clean GaAs(001) β2(2×4), neutral Se atom on As's site, slab model with a 2.55 nm² lateral cell by r²SCAN+rVV10 (remark: the reference has a trapped carrier, so it depends on that one's depth) => mean bond distance from Se in the top atomic layer to neighbouring host atoms 2.52 Å, mean Se-host bond length, fifth atomic layer 2.53 Å, mean length of the Se atom's bonds to the host (in the seventh atomic layer) 2.55 Å